DFT results

Crystal & Symmetry & System & Theory & EA [eV] \\
\hline
(111) tetragonal Ag2CuVTe4 surface & P-42m, No. 111 & top layer V, then Te, from the bulk band edges & HSE06 & 3.35 \\